DFT results

PET-OMat-S (machine-learned potential) gives MoNiCuIr (space group Pmmm) an elastic-constant Debye temperature TD of 336.4 K.

MACE-MPA-0 (machine-learned potential) predicts that yttrium bismuth scandium oxide (YBiSc2O6) (space group P-3m1, trigonal) (1 + 1 superlattice) has an elastic-constant Debye temperature TD of 432.6 K.

MACE-MPA-0+D3(BJ) (machine-learned potential) predicts that ordered Al0.5Ga0.5P (space group P-4m2, tetragonal) (1 + 1 superlattice) has an elastic-constant Debye temperature TD of 439.7 K.

DFT-PBEsol gives CuAu-ordered Ga2PAs (space group P-4m2) an elastic-constant Debye temperature TD of 377.4 K.

MACE-MPA-0 (machine-learned potential) gives Ga2In2P2SbAs (space group Pmm2, orthorhombic) (1 + 1 superlattice) an elastic-constant Debye temperature TD of 258.4 K.

MACE-MPA-0 (machine-learned potential) predicts that Pb3CdSe4 (space group C2/m) has an elastic-constant Debye temperature TD of 168.1 K.

MACE-MPA-0 (machine-learned potential) gives Ge2SnSiO8 (space group P1, triclinic) (1 + 1 superlattice) an elastic-constant Debye temperature TD of 324.5 K.

PET-OMat-S (machine-learned potential) predicts that silver yttrium indium telluride (Ag2YInTe4) (space group I-4, tetragonal) (1 + 1 superlattice) has an elastic-constant Debye temperature TD of 122.1 K.

PET-MAD-S 1.6 (machine-learned potential) gives SnCs2Br3Cl3 (space group R3m, rhombohedral) (1 + 1 superlattice) an elastic-constant Debye temperature TD of 117.0 K.

PET-MAD-S 1.6 (machine-learned potential) gives Ta2TiZrSi3Ge (space group Pm, monoclinic) (1 + 1 superlattice) an elastic-constant Debye temperature TD of 396.6 K.

SevenNet-l3i5 (machine-learned potential) predicts that In2AlGaO6 (space group R3) (1 + 1 superlattice) has an elastic-constant Debye temperature TD of 522.0 K.

PET-OMat-S (machine-learned potential) predicts that Hf2Zr2CN3 (space group C2/m) (2 + 2 superlattice) has an elastic-constant Debye temperature TD of 544.1 K.

PET-MAD-S 1.6 (machine-learned potential) gives ordered Mo0.5W0.5B2 (space group P-6m2, hexagonal) (2 + 2 superlattice) an elastic-constant Debye temperature TD of 700.8 K.

DFT-PBEsol predicts that the Ag-Pb compound AgPb (space group P4/nmm, tetragonal) (2 + 2 superlattice) has an elastic-constant Debye temperature TD of 129.0 K.

PET-OMat-S (machine-learned potential) predicts that the Co-Cu-Al compound CoCuAl2 (space group P2_1, monoclinic) has an elastic-constant Debye temperature TD of 486.6 K.

PET-OMAD-S (machine-learned potential) predicts that HfZrTi2Si2Ge2 (space group Pm) (1 + 1 superlattice) has an elastic-constant Debye temperature TD of 435.5 K.